Calculated properties

Within HSE06, Br<sub>4</sub>CdK<sub>2</sub> in C2/m is found to have a V/N of 33.3 A^3/atom.